SiH4 on Ir(111) with 7.8 preadsorbed Cl atoms per nm², in-plane cell area 1.03 nm²
functional: rev-vdW-DF2
remark: a pose with a barely broken bond is lower; an adsorbed state may be short-lived; only a state on top of the layer, and a chemisorbed one may have been missed; it may split as it lands; the search may have missed a lower arrangement of the layer
d(Si–H) in the adsorbate: 1.49 Å